DFT results

Compound	Symmetry	Functional	Remark	Mean atomic volume [Å^3/atom]
K₂MgSnS₄	I4̄2m	MACE-MPA-0 (machine-learned potential)	-	26.3
Cu3In	P63/mmc	r²SCAN	-	13.9
VCrRuGa	F4̄3m	GGA-PBEsol	doubtful	13.1
K₂HgSeTe	P2₁/m	MACE-MPA-0 (machine-learned potential)	-	39.2
ordered Sc₀.₄In₀.₄Ga₀.₂N	C2/m	r²SCAN+SOC	-	11.5
Mg₅PdIn₂	I4/mmm	PET-OMAD-S (machine-learned potential)	-	19.9
ordered Mg₀.₅Cd₀.₅Te₀.₂₅Se₀.₇₅	C2	HSE	-	29.2
AsSeCl	P63mc	DFT-LDA	-	22.6